Calculated properties

Pt(111) with a quarter monolayer of O adsorbed at fcc hollows in a (2×2) pattern, surface Pt atom (bonded to 9 Pt, and to C of the adsorbate; 1.0 Å below the adsorbate-free surface's top heavy atom; one of 2 alike) beside the adsorbed product of the step Pt(MeCp)Me3 → C9H15Pt* + H* (Pt(MeCp)Me3 dissociates at a C-H bond of the ring's methyl), coverage 0.94 per nm²; PBEsol ΔSCF on r2SCAN+rVV10 geometries (remark: its lab check passed, but had no case like this; the program warned about the relaxation's electronic state; the product may have lower forms); core-level Pt 4f7/2 binding energy (from the Fermi level, calibrated to one measured line) 71.16 eV; core-level Pt 4f7/2 binding-energy shift (relative to the substrate's own line) 0.10 eV